Task: estimate the GGA-PBEsol result for a slab cut parallel to the (101̄0) plane of FePt₂ (slab thickness of about 15 Å).
Answer: magnetic moment 1.30 μ_B/atom

Task: estimate the rev-vdW-DF2 result for In substituting for Mg in Ca4MgAg (space group P4/mmm) (11.1% In).
Answer: density of states N(E) averaged over approximately EF ± 0.4 eV 0.874 states/eV per atom

Task: estimate the r2SCAN+SOC result for Pb substituting for Ga (next to 4 As) in GaAlAsSb (space group R3m) (1 in 8).
Answer: substitution energy E_sub 1.45 eV

Q: What does OFR2 give for AgAuCl₅Cs₂F (space group No. 42) (remark: doubtful: it includes the strain energy of another functional's geometry)?
A: The energy relative to the composition-weighted average of Cs₂AgAuF₆ and Cs₂AgAuCl₆ in their I4/mmm forms is 10.35 meV atom⁻¹.

Task: estimate the r2SCAN+D3(BJ) result for a neutral V_{Hf} center in hafnium(III) iodide (space group No. 162) (24-atom simulation cell, I-rich chemical potentials).
Answer: E_form -4.56 eV

Q: What does rMGGAC give for Au₂Nb₂V (space group No. 139)?
A: The density of states N(E) averaged over approximately EF ± 0.4 eV is 0.709 states/eV per atom.

Task: estimate the HSE result for Al substituting for Hg in HgZn2S2Se (space group P3m1) (1 in 4).
Answer: computed maximum bandgap in the neighbourhood of the Fermi energy 1.738 eV and computed electronic gap between occupied and empty levels 0.000 eV

Task: estimate the r2SCAN+D3(BJ)-ATM result for a Sc_{Ta} center (4-fold site) in SiTa₃ (space group No. 1) (1 of 24 replaced).
Answer: density of states N(E) averaged over approximately EF ± 0.4 eV 0.607 states/eV per atom

Q: What does rev-vdW-DF2 give for the (100) facet of Au₃BiInSb (space group No. 11) (film thickness 14.8 Å) (remark: doubtful: it includes the strain energy of another functional's geometry)?
A: The surface energy γ is 0.58 J/m^2.

Task: estimate the TPSS result for ordered CsAu₂As₀.₅P₀.₅ (space group No. 38).
Answer: energy relative to the composition-weighted average of CsAu₂P and CsAu₂As in their Cmcm forms 3.746 meV atom⁻¹

Task: estimate the HSE12s result for CoInNiZr (space group No. 216).
Answer: average volume per atom 15.9 Å³ per atom

Task: estimate the LDA result for a neutral V_{Sr} center (next to 4 Ba, 6 Ca and 2 Sr) in Ba₃Ca₈Sr₃ (space group No. 2) (periodic cell with 28 atoms).
Answer: density of states N(E) averaged over approximately EF ± 0.4 eV 1.391 states/eV per atom

Task: estimate the r²SCAN result for a W_{Ti} center in Ge₂PTi₃Zr₃ (space group No. 189) (1 of 9 replaced).
Answer: density of states N(E) averaged over approximately EF ± 0.4 eV 0.522 states/eV per atom

Task: estimate the TM result for an ultrathin sheet of Se₅V.
Answer: WF 4.37 eV

Task: estimate the GGA-PBEsol result for a slab cut parallel to the (010) plane of Ir₂MnTe₆ (around 8 Å in thickness, indices relative to the ordered structure's axes, outermost Ir exchanged for Nb).
Answer: mean nearest-neighbour (NN) spacing 2.609 Å, thickness d from the bottommost to the topmost atom 7.218 Å and nearest-neighbour separation between a substitutional atom and the host film 2.627 Å

Task: estimate the HSE result for a Sc_{Pd} center (4-fold site) in dipalladium silicide (space group No. 157) (1 of 18 replaced).
Answer: density of states N(E) averaged over approximately EF ± 0.4 eV 0.176 states/eV per atom

Task: estimate the HSE result for the (110) facet of BaCu₄P₂ (space group No. 12) (film thickness 11.4 Å).
Answer: computed band gap Eg 0.00 eV

Task: estimate the SCAN+rVV10 result for C₄NTi₅ (space group No. 71).
Answer: density of states N(E) averaged over approximately EF ± 0.4 eV 0.187 states/eV per atom

Q: What does HISS give for GaHf₃N (space group No. 63)?
A: The computed band gap Eg is 0.00 eV.

Q: What does evGW0@r2SCAN give for an ultrathin sheet of magnesium telluride (space group No. 166) (1 ML)?
A: The computed Eg^dir is 5.592 eV.
When bulk MgTe (zincblende, F-43m) is measured, the band gap is 3.4 eV (direct, low temperature).

Q: What does GGA-PBEsol give for Co substituting for Fe in Nb2V3Fe (space group R-3m) (1 in 4)?
A: The substitution energy E_sub is 0.19 eV.

Q: What does HSE give for the (100) facet of Ca₂CrN₃ (space group No. 2) (film thickness 9.4 Å)?
A: The surface energy γ is 1.09 J/m^2.

Task: estimate the sX-LDA result for K₂Mg₂O₇Si₂ (space group No. 162).
Answer: computed band gap Eg 6.67 eV

Task: estimate the LDA result for a neutral Mg_{Ag} center in Ag₂BaMg₆ (space group No. 123) (periodic cell with 36 atoms).
Answer: density of states N(E) averaged over approximately EF ± 0.4 eV 0.504 states/eV per atom